Calculated properties

1. the reaction N2H4* → 2 NH2* on Mo(110) precovered with 1.1 PhMe per nm², 1.75 nm² cell: harmonic transition-state theory on optB88-vdW//rev-vdW-DF2 (remark: the same calculation in rev-vdW-DF2 missed its lab check on clean surfaces' barriers; any barrier to entering the layer is left out) log10 of the reaction probability per collision from the gas (300 °C, if the layer doesn't block it) 0.0